Computed values

HSE run on Zn2MoO4 [C2/c], uniaxial [010] strain of -1.2% finished: calculated band gap Eg = 1.10 eV
BEEF-vdW run on IrSi (iridium monosilicide) [P21/c], (001) biaxial strain, ε = -1.2% finished: calculated band gap Eg = 0.00 eV
HSE06+D3(BJ) run on C6F4Cl2 [P21/c] finished: calculated band gap Eg = 4.87 eV
GGA-PBEsol run on Pd4Se [P-421c] finished: calculated band gap Eg = 0.00 eV; vs expt.: band gap = 0 eV (a metal, no gap)
GGA-PBEsol run on V3Co4Si [Pmmm] finished: calculated band gap Eg = 0.00 eV
DD-RSH-CAM run on Mg3SnSi2O8 [C2/m], +2% biaxial strain parallel to (100), zero out-of-plane strain finished: calculated band gap Eg = 4.43 eV
TM run on Os4Au5 [I4/mmm] finished: calculated band gap Eg = 0.00 eV
HSE run on SrCd2Hg6 [Immm] finished: calculated band gap Eg = 0.00 eV